Calculations on a lead substitutional on indium in cubic La7In [Fm-3m] (substitution level 1/4) with r²SCAN+SOC yield a substitutional energy of -0.33 eV.
Calculations on Ti substituting for Cr in Hf2CrSi2 [P4/mbm] (1 in 6) with PET-OMat-S (machine-learned potential) yield a substitutional energy of -0.67 eV.
With DFT-r2SCAN, we obtain for a platinum substitutional on indium in wolframite indium orthoniobate (substitution level 1/8) a substitutional energy of 4.74 eV.
With DFT (LDA), we obtain for a chlorine substitutional on sulfur (site 2 of 3) in monoclinic Sc5GeS5 [C2/m] (substitution level 1/20) (remark: doubtful: it includes the strain energy of another functional's geometry) a substitutional energy of 0.43 eV.
With MACE-MPA-0 (machine-learned potential), we obtain for Zr substituting for Ga in FeCo2Ga [Fm-3m] (1 in 8) a substitutional energy of 0.96 eV.
With DFT-r2SCAN, we obtain for an iodine substitutional on selenium in cubic ordered Mg0.25Hg0.75Se [P-43m] (substitution level 1/16) a substitutional energy of 0.31 eV.
With DFT (LDA), we obtain for a cadmium substitutional on aluminum in cubic RuCuAl2 [Fm-3m] (substitution level 1/16) a substitutional energy of 1.67 eV.
Calculations on a tin substitutional on bismuth (site 2 of 2) in monoclinic SrBiO3 [C2/c] (substitution level 1/8) with TM (remark: doubtful: it includes the strain energy of another functional's geometry) yield a substitutional energy of -1.55 eV.
Calculations on a strontium substitutional on lanthanum in tetragonal LaSc5Al4 [P4/mmm] (substitution level 1/4) with DFT-r2SCAN yield a substitutional energy of 0.96 eV.
Calculations on an indium substitutional on silicon (next to 1 Ge, 4 Si and 5 W) in orthorhombic W3GeSi5 [Fmm2] (substitution level 1/15) with DFT-r2SCAN yield a substitutional energy of 2.19 eV.
Calculations on Pt substituting for Ni in MgNi2P2 [I4/mmm] (1 in 10) with SevenNet-0 (machine-learned potential) yield a substitutional energy of 0.11 eV.
With DFT-r2SCAN, we obtain for a palladium substitutional on silver in tetragonal CaAg2O4 [I4_1/a] (substitution level 1/8) a substitutional energy of -0.55 eV.
Calculations on Pt substituting for Pd (next to 2 Co, 5 Ni and 5 Pd) in Co2Pd3Ni3 [Cm] (1 in 9) with r²SCAN+rVV10 (remark: doubtful: it includes the strain energy of another functional's geometry) yield a substitutional energy of -0.29 eV.
With DFT-PBEsol, we obtain for a gold substitutional on copper in hexagonal delafossite YCuO2 (substitution level 1/8) a substitutional energy of 0.65 eV.
Calculations on a vanadium substitutional on titanium in cubic Cs2TiF6 (cesium hexafluorotitanate(IV)) [Fm-3m] (substitution level 1/4) with DFT (LDA) (remark: doubtful: it includes the strain energy of another functional's geometry) yield a substitutional energy of 3.02 eV.
With vdW-DF2, we obtain for a germanium substitutional on aluminum in orthorhombic In2AlSb3 [Cmc2_1] (substitution level 1/4) (remark: doubtful: it includes the strain energy of another functional's geometry) a substitutional energy of 0.34 eV.
Calculations on a zinc substitutional on aluminum (next to 2 Co and 6 Ru) in orthorhombic Ru2CoAl3 [Fmmm] (substitution level 1/12) with SCAN+rVV10 (remark: doubtful: it includes the strain energy of another functional's geometry) yield a substitutional energy of 2.02 eV.
With DFT-PBEsol, we obtain for a nitrogen substitutional on sulfur (site 7 of 7) in rhombohedral MgZn6S7 [R3m] (substitution level 1/21) a substitutional energy of 2.81 eV.
Calculations on a palladium substitutional on platinum (site 1 of 3) in rhombohedral Yb3Pt4 [R-3] (substitution level 1/16) with DFT-r2SCAN yield a substitutional energy of 0.44 eV.
With vdW-DF3-opt2, we obtain for I substituting for Te in HfTaSe3Te [P3m1] (1 in 4) (remark: doubtful: it includes the strain energy of another functional's geometry) a substitutional energy of -0.72 eV.
With SevenNet-0 (machine-learned potential), we obtain for Mg substituting for Si (site 1 of 2) in SiO2 [C2/m] (1 in 12) a substitutional energy of 6.56 eV.
Calculations on an iodine substitutional on selenium (site 4 of 6) in triclinic TeSe3O [P1] (substitution level 1/18) with r²SCAN+rVV10 yield a substitutional energy of 0.20 eV.
Calculations on a strontium substitutional on lanthanum (6-fold site) in tetragonal La3Al2 [P4/mbm] (substitution level 1/18) with DFT-PBEsol yield a substitutional energy of 0.46 eV.
With DFT-HSE06, we obtain for a tantalum substitutional on molybdenum (site 1 of 2) in alpha-nickel(II) molybdate (substitution level 1/4) (remark: doubtful: it includes the strain energy of another functional's geometry) a substitutional energy of -0.49 eV.